DFT results

[r2SCAN] Cs6SBr (C2/m): phonon-limited resistivity at 300 K along the best direction = 23.48 μΩ cm
[r2SCAN] orthorhombic AlNb6Ta (Pmm2, orthorhombic): spread of the superconducting gap over the Fermi surface in r2SCAN = 40 %, coherence length without defects in r2SCAN = 57 nm, London penetration depth without defects in r2SCAN = 80 nm, product of λ and the phonons' mean square energy in r2SCAN = 212 meV², logarithmic mean energy of the phonons that couple in r2SCAN = 15.6 meV, depairing current density without defects = 27 MA/cm²
[HSE06] Cs2CdSnTe4 (C2/c): volume = 44.9 Å³/atom
[r²SCAN+rVV10] tetragonal AlInSe2 (I4/mcm, tetragonal): volume = 25.3 Å³/atom
[r²SCAN+rVV10] orthorhombic Ge3Li2Sr3(110) surface (Cmcm, orthorhombic): surface energy = 0.80 J/m2
[r²SCAN+U] orthorhombic magnesium fluoride (Pnma, orthorhombic): density = 2.97 g/cm³ [experiment: MgF2 (sellaite, P42/mnm): density = 3.18 g/cm³]
[HSE06+D3] tetragonal As4GeSiZn2 (I-42m, tetragonal): theoretical band gap = 0.54 eV
[r²SCAN+rVV10] rhombohedral Ag3H3Pd4 (R-3m, rhombohedral): volume = 11.7 Å³/atom
[Boltzmann equation in r²SCAN] monoclinic O4TmY (Cm, monoclinic), temperature: 300: mean lattice thermal conductivity in r2SCAN at 300 K = 15.5 W/(m K), lattice thermal conductivity in its worst direction at 300 K by the Boltzmann equation in r2SCAN = 12.78 W/(m K), ratio of the best direction's lattice thermal conductivity to the worst's at 300 K by the Boltzmann equation in r2SCAN = 1.36, mean width of the phonons, as a share of their frequency, at 300 K by the Boltzmann equation in r2SCAN = 1.26 %, share of the lattice thermal conductivity that is tunnelling between modes at 300 K by the Boltzmann equation in r2SCAN = 1.02 %
[HSE06, on the structure from r²SCAN+U, of the electrons alone, at long wavelengths] rhombohedral CaFe4Na6O24P6Sr (R-3, rhombohedral): refractive index = 1.642, birefringence = 0.006
[HSE06] monoclinic copper zinc silicon sulfide (Pc, monoclinic): magnetic moment = 0.00 μB/atom
[r²SCAN+U] LiNbO3-type FeO3Sc (R3c, rhombohedral): bulk modulus = 195 GPa
[r2SCAN] ScZrNb2N4 (R-3m): magnetic moment = 0.00 μB/atom
[r²SCAN+rVV10] monoclinic H3PtRa (C2/c, monoclinic): magnetic moment = 0.00 μB/atom
[PBEsol] trigonal Al4MgN10Ti5 (P3m1, trigonal): logarithmic mean energy of the phonons that couple = 31.2 meV, London penetration depth without defects = 83 nm, coherence length without defects = 20 nm, spread of the superconducting gap over the Fermi surface = 34 %, product of λ and the phonons' mean square energy = 1320 meV²
[r2SCAN] rhombohedral As2BaO8Sr2(0001) surface (R-3m, rhombohedral): ionization potential = 5.14 eV
[anisotropic Eliashberg theory in r²SCAN] tetragonal As2LaO2Ru2Th (P4mm, tetragonal): superconducting temperature by anisotropic Eliashberg theory in r2SCAN = 0.0 K
[r2SCAN] orthorhombic CdIn (Cmcm, orthorhombic): shear modulus = 13 GPa, Young's modulus = 35 GPa
[r2SCAN] hexagonal CInNY3 (P63mc, hexagonal): volume = 20.1 Å³/atom
[r²SCAN+D4] orthorhombic antimony(III) oxyfluoride (P212121, orthorhombic) (remark: with a line 66% as strong at 281 cm⁻¹): strongest Raman line above 50 cm⁻¹ = 423 cm⁻¹
[r²SCAN with the gap of HSE06, with independent particles] Ca3MgZn6N6F2 (R3m): film's extinction coefficient k at 193 nm = 1.32, film's refractive index n at 193 nm = 2.29
[r2SCAN] CuAu-ordered copper aluminium diselenide, temperature: 300: lattice thermal conductivity along c at 300 K by the Boltzmann equation in r2SCAN = 6.73 W/(m K)
[r2SCAN] orthorhombic C2GeSi(110) surface (Pmc21, orthorhombic): surface energy = 2.32 J/m2
[r²SCAN+rVV10] orthorhombic Cl3GeINa2 (Imm2, orthorhombic): theoretical band gap = 1.40 eV